Computed values

1. InBPSb in #156, uniaxially strained by -1.2% along [1-100]: r2SCAN meta-GGA energy relative to the unstrained cell 1.394 meV/atom, uniaxial stress, positive in tension -1.640 GPa
2. Ga2S2Te in #109, uniaxially strained by +1% along [100]: r2SCAN meta-GGA energy relative to the unstrained cell 0.421 meV/atom, uniaxial stress, positive in tension 0.599 GPa
3. Zr2TiBi in Cmcm, -1.5% uniaxial strain along [001]: PET-OMat-S (machine-learned potential) (remark: doubtful: it relaxed to a cell whose proportions differ from the given one's by over 8%) energy relative to the unstrained cell 0.567 meV/atom, uniaxial stress, positive in tension -0.518 GPa
4. InGaZnO4 in R3m, +1.5% biaxial strain in the (11-20) plane: r2SCAN meta-GGA energy relative to the unstrained cell 4.035 meV/atom, mean in-plane stress, positive in tension 3.845 GPa
5. ordered HgSe0.125Te0.875 in #25, biaxial ε∥ = +1.2%, (001) plane: Stillinger-Weber (force field) energy relative to the unstrained cell 1.429 meV/atom, mean in-plane stress, positive in tension 0.574 GPa
6. Zr3GaN in #63, uniaxially strained by -1% along [001]: PET-OMAD-S (machine-learned potential) energy relative to the unstrained cell 1.151 meV/atom, uniaxial stress, positive in tension -2.161 GPa
7. MnCu4Hg5 in #123, biaxial ε∥ = -2.4%, (001) plane: DFT (PBEsol) (remark: doubtful) energy relative to the unstrained cell 3.756 meV/atom
8. Hf2MnCo3 in #166, under biaxial strain of -1.5% in the (0001) plane, other dimensions fixed: PET-OMat-S (machine-learned potential) energy relative to the unstrained cell 7.781 meV/atom, mean in-plane stress, positive in tension -6.333 GPa
9. Sn8S4SeTe3 in C2/m, -2% uniaxial strain along [001]: MACE-MPA-0 (machine-learned potential) energy relative to the unstrained cell 1.224 meV/atom, uniaxial stress, positive in tension -0.677 GPa
10. ScAuAl in P-62c, +0.8% biaxial strain in the (10-10) plane: SG4 (remark: doubtful: the k-mesh, or the interpolation on it, may be too coarse) energy relative to the unstrained cell 1.193 meV/atom
11. hcp Al in P63/mmc, +5.4% shear strain between [0001] and [11-20]: LAK (remark: doubtful: the k-mesh, or the interpolation on it, may be too coarse) energy relative to the unstrained cell 4.984 meV/atom, shear stress 1.070 GPa
12. FeCoPtNi in #47, biaxial ε∥ = +0.5%, (001) plane: PET-OMat-S (machine-learned potential) energy relative to the unstrained cell 0.527 meV/atom, mean in-plane stress, positive in tension 1.344 GPa
13. ordered Mg0.25Cd0.75O in #47, biaxial ε∥ = +3%, (001) plane: DFT (PBEsol) (remark: doubtful: two programs disagree under PBEsol) energy relative to the unstrained cell 14.39 meV/atom
14. TaAsP in #13, uniaxially strained by -0.8% along [010]: DFT (PBEsol) (remark: doubtful: the k-mesh, or the interpolation on it, may be too coarse) energy relative to the unstrained cell 0.505 meV/atom, uniaxial stress, positive in tension -1.443 GPa
15. β1-Cu3Al in Fm-3m, +1.5% biaxial strain in the (110) plane, other dimensions held: SevenNet-0 (machine-learned potential) energy relative to the unstrained cell 4.601 meV/atom, mean in-plane stress, positive in tension 3.847 GPa
16. ordered Sr0.5Ca0.5Ti2O5 in #1, under biaxial strain of -3% in the (100) plane, other dimensions fixed: r2SCAN meta-GGA energy relative to the unstrained cell 21.25 meV/atom, mean in-plane stress, positive in tension -8.954 GPa
17. CdZn2O3 in #156, biaxial ε∥ = +1.5%, (10-10) plane: BEEF-vdW energy relative to the unstrained cell 2.915 meV/atom, mean in-plane stress, positive in tension 2.341 GPa
18. ordered Ta0.75Nb0.25 in #63, applied [001]–[100] shear of +3.38%: PET-MAD-S 1.6 (machine-learned potential) energy relative to the unstrained cell 2.395 meV/atom, shear stress 1.307 GPa
19. Pt4Cu3Al in I4/mmm, +2% biaxial strain in the (001) plane: EAM (force field) (remark: doubtful: it relaxed to a cell whose proportions differ from the given one's by over 8%) energy relative to the unstrained cell 4.588 meV/atom, mean in-plane stress, positive in tension 2.674 GPa
20. PdHF6 in C2/m, -0.75% biaxial strain in the (001) plane: rev-vdW-DF2 energy relative to the unstrained cell 0.723 meV/atom, mean in-plane stress, positive in tension -0.315 GPa
21. beta-PbO in Pbcm, +1.6% uniaxial strain along [001]: rev-vdW-DF2 energy relative to the unstrained cell 1.128 meV/atom, uniaxial stress, positive in tension 1.185 GPa
22. ScCu3O6 in #65, uniaxially strained by -1% along [010]: SevenNet-0 (machine-learned potential) energy relative to the unstrained cell 0.602 meV/atom, uniaxial stress, positive in tension -1.841 GPa
23. silicon(IV) selenide (SiSe2) in #164, uniaxially strained by -1% along [11-20]: r2SCAN+D3(BJ) energy relative to the unstrained cell 1.145 meV/atom, uniaxial stress, positive in tension -1.690 GPa
24. ordered Cu2CdGeSe0.5S0.5Te3 in #8, biaxial ε∥ = -1.5%, (001) plane: N12 energy relative to the unstrained cell 3.820 meV/atom, mean in-plane stress, positive in tension -1.416 GPa
25. TaAs2 in C2/m, +1.5% shear strain between [010] and [001]: WC energy relative to the unstrained cell 1.323 meV/atom, shear stress 1.595 GPa
26. Zn2LaBiO6 in R-3, +3.6% shear strain between [11-20] and [1-100]: PET-OMat-S (machine-learned potential) energy relative to the unstrained cell 2.644 meV/atom, shear stress 1.755 GPa
27. wurtzite cadmium(II) selenide in #186, applied [11-20]–[0001] shear of +2.25%: CHGNet 0.3.0 (machine-learned potential) energy relative to the unstrained cell 0.342 meV/atom, shear stress 0.214 GPa
28. In6N4PAs in #156, under biaxial strain of +2% in the (0001) plane, other dimensions fixed: r2SCAN meta-GGA (remark: doubtful) energy relative to the unstrained cell 9.266 meV/atom
29. Cd2CrAl3O8 in #166, applied [11-20]–[0001] shear of +1.12%: MACE-MPA-0 (machine-learned potential) energy relative to the unstrained cell 0.257 meV/atom, shear stress 0.662 GPa
30. Ba2GaNbO6 in #123, uniaxially strained by -1.6% along [100]: r2SCAN+D3(BJ)-ATM energy relative to the unstrained cell 2.855 meV/atom, uniaxial stress, positive in tension -4.408 GPa
31. Ga2Al2NAs3 in #115, biaxial ε∥ = +2.25%, (001) plane: GFN1-xTB (tight binding) energy relative to the unstrained cell 5.752 meV/atom, mean in-plane stress, positive in tension 1.993 GPa
32. SC16 gallium(III) arsenide, biaxial ε∥ = +0.8%, (001) plane: r2SCAN meta-GGA energy relative to the unstrained cell 1.169 meV/atom, mean in-plane stress, positive in tension 1.143 GPa